## the gas-phase reaction NH3 + Si(OH)3(Si(OH)3) → SiH(OH)3 + Si(OH)3(NH2), second reactant: a molecular model of an oxygen vacancy, which is an Si-Si bond; surface modeled: silica
ωB97X-D3(BJ) results
remark: another of the model's groups binds in the highest saddle, which may lie too low
TS entropy at 298 K and 1 bar relative to separated reactants (singlet pathway, step 1 of 2): -168.2 J/(mol K)
zero-point vibrational energy (ZPVE) of the transition state relative to the separated reactants for singlet step 1 of 2: 15.4 kJ/mol

## a-Al$_2$O$_3$ (7.2 OH/nm²), reaction [C2H5O]* + Ru(tmm)(CO)3 → [C2H5O]Ru(tmm)(CO)2* + CO (Ru(tmm)(CO)3 = tricarbonyl(trimethylenemethane)ruthenium) at a full inhibitor layer of ethanol (bound by EtOH + OH* → C2H5O* + H2O; 5.4 per nm²), less one molecule per cell,, supercell area of 1.11 nm²
rev-vdW-DF2//r2SCAN+rVV10 results
remark: not checked against measurements; one patch of a glass that a learned potential made; the separated products may be too high; the slab has a lower form
ΔE$_r$ for non-interacting reactants going to non-interacting products: 1.29 eV

## SiMe3(NHSiMe3) adsorbed on fluorinated monoclinic HfO2(001), with 7.6 bridging F per nm², coverage 0.95 per nm², intact
rev-vdW-DF2//r2SCAN+rVV10 results
remark: not checked against measurements; one of several forms of this termination; the surface is metastable, as it has a lower form
ΔE$_{ads}$ (negative means binding): -0.81 eV

## gaseous Co(acac)2, name: bis(acetylacetonato)cobalt
ωB97M-V//ωB97X-D3(BJ) results
remark: not checked against measurements; the double hybrid and the other functionals disagree; a ground state's spin is unsure
EA_ad: 0.07 eV
vertical detachment energy of the anion: 0.56 eV

## beta-trisilicon tetranitride, C-for-Si substitution paired with a C-for-Si substitution (C$_{Si}$–C$_{Si}$), charge +1, spin 1/2, about Cs symmetry, nucleus: Si with 4 N at 1.71 to 1.77 Å, 3.95 Å from the atom with the most spin, mean of 2 alike
PBEsol on HSE06 geometries results
net unpaired spin inside the atomic Voronoi polyhedron: 0.003 electrons

## amorphous Ga-Zn mixed oxide with a molar Ga-to-Zn ratio of 1:5, Ga atom (neighbours O at 1.82, 1.86, 1.86 and 1.91 Å; nearest metal Zn at 2.82 Å; 2.09 Å from the defect) at an O vacancy (charge +1; the missing O was bonded to 2 Ga and 1 Zn; nearest metals Ga at 1.6 Å, Zn at 1.8 Å, Ga at 2.1 Å, Zn at 3.4 Å and Zn at 3.4 Å)
HSE06 on r2SCAN geometries results
remark: a learned potential made the glass; this form is never the stable one in HSE06
s-channel spin population in the atom's projector augmented-wave sphere: -0.002 electrons
atomic p spin population (PAW sphere): -0.002 electrons
d-orbital spin population in the atom's PAW sphere: 0.001 electrons

## amorphous phase of InGaZnO$_4$ (270 K/ps quench), O atom (neighbours Ga at 1.89 Å (which has 4 O), In at 2.22 Å (5 O), In at 2.22 Å (6 O), In at 2.27 Å (5 O); 2.71 Å from the defect) at an O vacancy (charge +1; the missing O was bonded to 2 In and 2 Zn; nearest metals Zn at 1.8 Å, In at 2.0 Å, Zn at 2.1 Å, In at 2.4 Å and Ga at 3.4 Å)
r2SCAN meta-GGA results
remark: a learned potential made the glass; it may ionize in a larger cell; this form is never the stable one in HSE06
s-channel spin population in the atom's projector augmented-wave sphere: 0.007 electrons
atomic p spin population (PAW sphere): 0.035 electrons

## V_O defect in amorphous In-Ga-Zn oxide, In/Ga/Zn = 1/1/2, model 3 (162 atoms/cell)
DD-PBE0 results
remark: a learned potential made the glass; not checked against measurements
macroscopic migration barrier, highest saddle on the easiest long-range path minus deepest-site energy, q = +2: 1.69 eV

## polar Pca2₁ Hf$_{0.5}$Zr$_{0.5}$O$_2$ containing Y on 6.25% of cation sites together with compensating O-site vacancies on 1.56% of O sites, (111)-oriented film at -3% epitaxial strain, biaxial, one Hf$_{15}$Zr$_{15}$Y$_2$O$_{63}$ special quasirandom structure, uniform switching in which polar layers become spacers and vice versa
DFT (PBEsol) results
remark: the same calculation in r2SCAN+rVV10 missed its lab check; real films switch at far lower fields
intrinsic switching field from the maximum slope of the energy path, forward: 8.8 MV/cm
E$_c$,int from the path's maximum slope, backward direction: 5.4 MV/cm

## Si(100)-(2×1), with one NH2 and one H on each dimer, and every NH2 on the same side of the row, surface N atom (bonded to 2 H and Si; level with the surface's top heavy atom; one of 4 alike)
HSE06 ΔSCF on r2SCAN+rVV10 geometries results
E$_B$(N 1s) (E$_{vac}$ = 0, calibrated to one experimental line): 402.50 eV

## 4H-carborundum, Cl-for-C substitution paired with H in an interstitial position (Cl$_{C}$–H$_{i}$), polytype 4H, total charge Q = +2, local symmetry Cs
PBEsol at r2SCAN's lattice results
remark: the structure may be metastable in r2SCAN
length of the defect's H-Si bond: 1.498 Å

## α-cristobalite SiO$_2$(101) with single silanols (one OH per surface Si) at 4.9 per nm², reaction O-Zr(NMe2)3* + NH3 → O-Zr(NH2)(NMe2)2* + HNMe2 (co-reactant's ligand exchange; following O-H* + Zr(NMe2)4 → O-Zr(NMe2)3* + HNMe2; the grafted Zr is bonded to one O and one OH of the surface), surface supercell of 1.63 nm²
HSE06-D3(BJ)//r2SCAN+rVV10 results
remark: not checked against measurements
precursor-state adsorption energy before reaction (negative = bound): -0.64 eV
energy of reaction from isolated reactants to isolated products, at the best site identified: -0.04 eV

## Ge(001)-(2×1)-H surface, reaction SiH2Cl2(g) + H* → SiHCl2* + H2(g) (exchange with a surface group; the two bonds swap partners) at a surface Ge atom, surface supercell of 2.56 nm²
transition-state theory on r2SCAN+rVV10 results
remark: not checked against measurements; a lower path may exist
decadic logarithm of the rate per available site in 1/s, from the gas phase over the barrier, at 1 Torr and 300 °C: -14.7
decadic logarithm of the rate per available site in 1/s, from the gas phase over the barrier, at 1 Torr and 400 °C: -12.2
decadic logarithm of the rate per available site in 1/s, from the gas phase over the barrier, at 1 Torr and 500 °C: -10.3
common logarithm of the rate constant in s⁻¹ for the adsorbed reactant to cross the barrier at 300 °C: -5.9
common logarithm of the rate constant in s⁻¹ for the adsorbed reactant to cross the barrier at 400 °C: -3.2
common logarithm of the rate constant in s⁻¹ for the adsorbed reactant to cross the barrier at 500 °C: -1.2

## Mg lattice-matched in-plane to an Ti(0001) substrate
RPBE results
remark: the same calculation in r2SCAN+rVV10 missed its lab check on wetting; the slab's magnetism may be an artefact
incremental formation energy per atom of layer 1 vs. unstrained bulk metal (negative values indicate wetting): -0.30 eV
energy cost per atom of growing monolayer 2 from strain-free bulk metal: -0.02 eV
energy cost per atom of growing monolayer 3 from strain-free bulk metal: 0.06 eV
surface energy change Δγ at 1 ML, with the film metal referenced to its bulk: -0.64 J/m^2
E$_b$(1 ML) = (E$_{slab}$ + N E$_{atom}$ − E$_{ML}$/slab)/N: 1.64 eV
ΔE$_{bury}$ per atom (first ML beneath one substrate layer): 0.72 eV

## C2 adsorbed on the Mo (110) facet
r2SCAN+rVV10//rev-vdW-DF2 results
remark: the same calculation in rev-vdW-DF2 missed its lab check
E$_f$ (vs. CH$_4$(g), H$_2$(g)): 1.78 eV

## acid–base equilibrium [Zn(NH$_2$OH)(H$_2$O)$_5$]²⁺ ⇌ H⁺ + [Zn(NH$_2$OH)(OH)(H$_2$O)$_4$]⁺ in aqueous medium, ligand, in any protonation state: hydroxylamine
ωB97M-V/SMD//B3LYP-D4 with no outer waters and a literature proton hydration energy results
remark: this method missed its lab check; the method's mean absolute error on like measurements is 4.1 log units; a structure keeps a stray imaginary mode
ionisation constant pKa at 25 °C: 5.6
ΔG°_rxn(25 °C): 31.7 kJ/mol

## Au [Fm-3m], free-standing 1.86 nm thick (100) film, 9 atomic layers, 300 K, current along [011]
PBEsol + non-self-consistent spin-orbit coupling on rescaled r2SCAN geometries results
remark: not checked against measurements
conductance per unit width in the ballistic limit (Fermi energy shifted by -0.2 eV): 20.2 G₀/nm
conductance per unit width in the ballistic limit (Fermi energy shifted by -0.1 eV): 20.5 G₀/nm
conductance per unit width in the ballistic limit (Fermi energy shifted by +0.1 eV): 21.4 G₀/nm
conductance per unit width in the ballistic limit (Fermi energy shifted by +0.2 eV): 21.9 G₀/nm

## yttrium-doped zinc blende Al$_{0.75}$Sc$_{0.25}$N, 2.08 at.% on the cation sublattice, fully relaxed, single Al$_{35}$Sc$_{12}$YN$_{48}$ SQS
r2SCAN+rVV10 results
remark: the same calculation in HSE06 missed its lab check
theoretical E$_{gap}$ (counting any defect levels): 3.2 eV

## the reaction CH3NH2* → CH2NH2* + H* on Mo/N-terminated β-Mo2N(001)
r2SCAN+rVV10//rev-vdW-DF2 results
remark: the same calculation in rev-vdW-DF2 missed its lab check
E$_a$ from the adsorbed reactant: 0.86 eV
E$_{TS}$ − E(gas-phase reactant): -0.71 eV

## bare Ir(111), Cl atom (bonded to 3 Ir of the surface) of reacted InCl3 (split into Cl2In (on Ir) and Cl (on Ir)), coverage 0.98 per nm²
r2SCAN+rVV10 results
remark: other products may be lower
length of the shortest bond from chlorine to surface iridium: 2.48 Å
largest Cl(adsorbate)–Ir(surface) bond distance: 2.50 Å
height h above the top non-H atom of the adsorbate-free slab: 1.9 Å

## pristine Ru(0001), band of the bend of NH bonded to N and two Ru (the lower in wavenumber of 2 such; one mode per cell) at the reacting site after the step N2H4 → NHNH2* + H* (N2H4 dissociates at a bond to H), simulation cell of 1.0 nm²
DFT (PBEsol) results
remark: not checked against measurements; the product may have lower forms
I$_{IR}$ per cell (E ⊥ surface): 0.0 km/mol

## amorphous In-Ga-Zn oxide (In:Ga:Zn = 1:4:1), O atom (bonded to 2 Ga and 1 Zn; 2.77 Å from the defect) at an O vacancy (charge 0; the missing O was bonded to 1 In and 2 Ga; nearest metals In at 1.1 Å, Ga at 1.5 Å, Ga at 3.2 Å, Ga at 3.3 Å and Ga at 3.4 Å)
r2SCAN meta-GGA results
remark: not checked against measurements; a learned potential made the glass; includes a lasting rearrangement of the glass; with the core hole its sign may differ
ΔE$_B$(O 1s, initial state) with respect to the pristine-film O average: 0.23 eV
O 1s binding energy shift in the initial-state approximation, relative to the same atom without the defect: -0.51 eV

## breakup of the free negative ion TiCl$_4$(NH$_3$)⁻ into TiCl$_3$(NH$_3$) and Cl⁻ fragments
ωB97M-V//ωB97X-D3(BJ) results
remark: not checked against measurements; far from the other functionals
fragmentation energy at 0 K: 2.28 eV

## free-standing (01-11) film of 6 cation layers cut from hexagonal (P-3m1) La2O3, indices based on a 3.9 × 3.9 × 6.1 Å unit cell, 2×1 supercell, coverage of 1 NH$_3$ per 55 Å² on each side
r2SCAN+rVV10 results
remark: not checked against measurements
CN_eff (cation layer 1 from the surface, two-face average): 5.6
CN_eff (cation layer 2 from the surface, two-face average): 6.0
CN_eff (cation layer 3 from the surface, two-face average): 5.9